Computed values

HSE06+D3 run on MgNiFeSnSe₄ (space group Pmm2, no. 25) (remark: the magnetic order is undecided) finished: largest atomic moment = 3.63 μB, magnetisation = 0.04 T, lead of parallel spins over the best other order = -53 meV per magnetic atom
DFT (r2SCAN) run on LiO₂ (lithium superoxide) (space group R3̄m, no. 166), (011̄2) surface plane finished: surface energy = 0.37 J/m²
hybrid DFT (HSE06) run on Li₄Si₃(BF₄)₄F₁₂ (space group R3, no. 146) finished: computed band gap = 9.60 eV
hybrid DFT (HSE06) run on Bi₂Se₃ (bismuth selenide) (space group P6₃/m, no. 176) finished: computed band gap = 1.51 eV; vs observed: Bi2Se3 (tetradymite, R-3m): band gap 0.27 eV (298 K)